DFT-PBEsol run on RuCuAl4 [R-3m], (11-20) surface, 6.1 Å film finished: vacuum work function = 4.41 eV
DFT (LDA) run on Zr2HfCN2(110) surface [I4mm], 4.6 Å thick layer finished: vacuum work function = 2.61 eV
DFT (LDA) run on antimony arsenide(11-20) surface [R3m], 18.3 Å thick layer (remark: doubtful) finished: vacuum work function = 4.68 eV
DFT-PBE run on PtTiSi(010) surface [Pnma], 5.7 Å thick layer finished: vacuum work function = 4.57 eV
DFT-r2SCAN run on TiSi [Cmmm], (010) surface, 4.1 Å film finished: vacuum work function = 3.64 eV
DFT-PBEsol run on molybdenum mononitride(10-10) surface [P6_3/mmc], 7.4 Å thick layer finished: vacuum work function = 4.81 eV [observed: MoN (phase not stated): work function = 5.33 eV (capacitor top electrode material)]
DFT-PBE run on rutile tungsten(IV) oxide(001) surface, 9.3 Å thick layer finished: vacuum work function = 3.27 eV [observed: WO2 (P21/c): work function = 4.95 eV]
DFT-PBEsol run on CuO [P42/mmc], (101) surface, 10.1 Å film finished: vacuum work function = 5.47 eV [observed: CuO (tenorite, C2/c): work function = 5.3 eV]